{"compound": "amorphous-phase InGaZnO4", "system": "O atom (neighbours Zn at 1.93 Å (which has 4 O), In at 2.06 Å (6 O), In at 2.12 Å (5 O)), non-defective cell, melt-quench realization 2, spectrum broadened by 1 eV, photon energies calibrated using the experimental ZnO peak", "method": "r2SCAN with half a core hole", "remark": "not checked against measurements; a learned potential made the glass", "O K-edge absorption intensity at the top of peak 1 of 3 (as a cross section) [Mb]": 0.89, "O K-edge XAS intensity at the top of peak 2 of 3 (as a cross section) [Mb]": 1.18, "O K-edge absorption cross section at the 3rd of 3 peaks [Mb]": 0.42}